{"formula": "bare Ru(0001)", "case": "reaction RuO4 → RuO3* + O* at a full inhibitor layer of trimethylamine (bound by NMe3 → C3H8N* + ½ H2; 3.2 per nm²), less one molecule per cell,, 1.57 nm² cell", "xc": "r2SCAN+rVV10", "remark": "an unconfirmed saddle", "d_short(Ru-O) of the reacting pairs at the TS [Å]": 2.04, "reacting Ru-O distance at the transition state (longer of two) [Å]": 2.30}
{"formula": "amorphous SiO2 with 4.1 OH/nm²", "case": "reaction [C11H19O2]* + Ru(tmm)(CO)3 → [C11H19O2]Ru(tmm)(CO)2* + CO (Ru(tmm)(CO)3 = tricarbonyl(trimethylenemethane)ruthenium) at a full inhibitor layer of 2,2,6,6-tetramethyl-3,5-heptanedione (enol) (bound by Hthd + OH* → C11H19O2* + H2O; 1.4 per nm²), lateral cell area: 1.45 nm²", "xc": "r2SCAN+rVV10", "remark": "an unconfirmed saddle; one patch of a glass that a learned potential made; the reference layer relaxed to a lower form; the slab has a lower form", "TS bond length of the reacting Ru–O pair [Å]": 2.60, "TS bond length of the reacting Ru–C pair [Å]": 2.66}